LiSbS2 (Pnma), at 3 GPa by HSE06 => photon energy at which the absorption coefficient reaches 10 μm⁻¹ 2.759 eV, reflectance at 589 nm 25.88 %, refractive index at a wavelength of 589 nm 3.071, 589 nm extinction coefficient 0.000, refractive index at a wavelength of 193 nm 1.684, 193 nm extinction coefficient 2.075
CoPt3Fe4 (C2/m) by SevenNet-l3i5 (machine-learned potential) => bulk modulus K 203 GPa